Computed values

monoclinic K₂Sc₂PaS₆ (#12) / r²SCAN+rVV10 / me* (12° from [100]): 1.1 mₑ / electron effective mass along b: 1.6 mₑ / electron m* at 12° relative to the a–b plane normal: 1.8 mₑ
triclinic C₁₅H₁₁NO₂S₆ (#2) / r²SCAN+rVV10 / electron effective mass me* at 12° to [10−1]: 5.1 mₑ / electron effective mass me* at 10° to [110]: 10 mₑ / electron effective mass me* at 18° to [1−11]: 32 mₑ